First-principles data

CdBe3Se4 (P-43m, No. 215); LAK; formation energy referenced to the F-43m phases of BeSe and CdSe: 110.0 meV atom⁻¹
BiTa2K3O9 (P-3m1, No. 164), under biaxial strain of +0.75% in the (0001) plane; hybrid DFT (HSE06); lowest optical-branch frequency at the BZ center (negative for an imaginary mode): 129.6 1/cm